Calculated properties

8H-SiC in P63mc, Pd substituting for Si (site 1 of 4), 12.5% Pd / DFT-HSE06 (remark: doubtful) / total magnetization of the cell 0.082 Bohr magnetons
Zr2S3Te in C2/m, Br substituting for S (site 2 of 3), 1 in 18 / HSE06+D3(BJ) (remark: doubtful: it includes the strain energy of another functional's geometry) / energy of substitution 0.3 eV
InPd2SnBi in C2/m, monoclinic / optB88-vdW / mean density of states in a window of roughly ±0.4 eV centred on EF 0.449 states/eV per atom
BaCo2Ga3 in Cmcm, neutral Ga-on-Co antisite, 24-atom cell / DFT-PBEsol (remark: doubtful: the average over energy may be far from the value at the Fermi level itself, and can even change the other way) / mean density of states in a window of roughly ±0.4 eV centred on EF 0.686 states/eV per atom
MgHgZnS3(100) in Imm2, orthorhombic, d_slab = 7.9 Å / mTASK / computed bandgap 2.7 eV
BaMg6Ag2 in P4/mmm, tetragonal / DFT-PBEsol / ΔEf -0.1 eV/atom
Ga4Al3As6Sb in Cm, monoclinic, neutral arsenic on the aluminum site (AsAl) (site 1 of 3), 56-site supercell / PBE0-1/3 (remark: doubtful) / computed maximum bandgap in the neighbourhood of the Fermi energy 1.287 eV
Ta5NbAs3P3 in P3m1, trigonal, phosphorus-site sulfur (SP) (site 1 of 3), substituted fraction x = 1/9 / r2SCAN+SOC / energy of substitution -0.1 eV
ZrNi6Si4 in P-6m2, Sn substituting for Si (6-fold site), 1 in 12 / DFT-r2SCAN / mean density of states in a window of roughly ±0.4 eV centred on EF 0.484 states/eV per atom
B1 magnesium selenide / SOGGA / computed maximum bandgap in the neighbourhood of the Fermi energy 1.743 eV / computed energy of the lowest unoccupied state relative to the highest occupied state 1.743 eV; vs experiment: MgSe (zinc blende, F-43m): band gap 4.05 eV (300 K)
BaLaZn2Si2 in P-3m1, trigonal / DFT-PBEsol / stiffness matrix element C33 99.31 GPa / stiffness matrix element C44 39.06 GPa / VRH Poisson's ratio 0.216 / polycrystalline longitudinal sound velocity 4.783 km s⁻¹ / S-wave velocity of the polycrystalline material 2.877 km s⁻¹ / Debye temperature ΘD from the average sound velocity 329.8 K
CeYAg4In2 in P4/mmm, tetragonal / DFT-r2SCAN / magnetization M 0.1 μB/atom
Cd5ZnSe2Te4 in P3m1, trigonal / DFT-HSE06 / a 4.492 angstrom / c lattice constant 22.05 angstrom
Cs2MgZnAg2S4 in C222, orthorhombic / r2SCAN-L / average electron effective mass 0.42 mₑ
Pd3NiS4 in P4_2/m, tetragonal / M11 / computed maximum bandgap in the neighbourhood of the Fermi energy 5.253 eV / computed energy of the lowest unoccupied state relative to the highest occupied state 5.253 eV
KH3Cu2S2O10 in C2/m, monoclinic, copper-site gold (AuCu), substituted fraction x = 1/4 / DFT-HSE06 (remark: doubtful) / computed maximum bandgap in the neighbourhood of the Fermi energy 2.166 eV / computed energy of the lowest unoccupied state relative to the highest occupied state 2.024 eV / maximum spin magnetic moment on a single atom 0.788 Bohr magnetons
PbSnSe2(100) in P4/nmm, tetragonal, d_slab = 8.5 Å / DFT-r2SCAN (remark: doubtful: it includes the strain energy of another functional's geometry) / surface energy 0.2 J/m^2
LaYAgZn(110) in F-43m, cubic, d_slab = 7.7 Å / r2SCAN+SOC / workfunction 3.1 eV
MgZn2S3(010) in Imm2, orthorhombic, d_slab = 17.4 Å / sX-LDA / ionisation energy 7.2 eV
In2Ga5P2As5 in Imm2, orthorhombic, neutral phosphorus on the indium site (PIn) (next to 4 As), 28-atom supercell, referenced to the pure elements / DFT-r2SCAN / defect formation energy 2.4 eV
Sc3Cu4Si2 in P-62m, neutral Si vacancy, 27-atom cell, from the pure elements / DFT-HSE06 (remark: doubtful: it includes the strain energy of another functional's geometry) / defect formation energy 2.4 eV
ZnSnSi2O7 in C2/c, monoclinic, neutral zinc on the tin site (ZnSn), 44-site supercell / r2SCAN+D3(BJ)-ATM / total magnetization of the cell 2 Bohr magnetons / maximum spin magnetic moment on a single atom 0.234 Bohr magnetons
MgZr2Au3, (101) film, about 12 Å thick ({301} on the underlying tetragonal axes), with Hg for the outermost Au / vdW-DF-C09 / computed bandgap 0.0 eV
TiPdSi in Pnma, orthorhombic, silicon-site arsenic (AsSi), substituted fraction x = 1/16 / r2SCAN+D3(BJ)-ATM / computed energy of the lowest unoccupied state relative to the highest occupied state 0.000 eV
MoRh2 in Cmcm, orthorhombic, neutral oxygen at an interstitial site (O_{i}), 36-site supercell / HSE12 / mean density of states in a window of roughly ±0.4 eV centred on EF 0.474 states/eV per atom
MgTaVO6 in Cm / DFT-r2SCAN (remark: doubtful: the cell and its end members may not have kept one structure) / formation energy referenced to the C2/m phases of MgV2O6 and MgTa2O6 11.70 meV per atom
CdZn2STe2 in C222, orthorhombic / DFT-PBEsol / ΔEf -0.3 eV/atom
ScAuZnAl, (110)-oriented slab, thickness ≈ 9 Å / DFT-PBEsol / mean density of states in a window of roughly ±0.2 eV centred on EF 0.460 states/eV per atom
Ga7P2As5 in Cm, neutral Ga vacancy (site 5 of 7), 28-atom cell, from the pure elements / DFT-PBEsol / defect formation energy 3.2 eV
SnZnO2 in Pm, (010) surface, 15.3 Å film / DFT-r2SCAN / ionisation energy 4.5 eV
MoCu5(110) in P4/mmm, tetragonal, d_slab = 9.0 Å / DFT-PBEsol / workfunction 4.5 eV
Sc3Ir2Ga4(001) in C2/m, monoclinic, d_slab = 13.9 Å / DFT-PBEsol / workfunction 4.2 eV